Simulation summary

According to DD-r2SCANH with spin-orbit coupling, β-HfNBr has an excess of the least direct gap over the band gap by DD-r2SCANH of 0.73 eV.